[r2SCAN] orthorhombic NdRh3Si2(1 1 0) (space group #74), outermost layer Si, subsurface Rh: WF = 4.79 eV